MACE-MPA-0 (machine-learned potential) run on EuBaTi2O6 (P4/mmm, tetragonal) finished: V/N = 12.7 Å^3/atom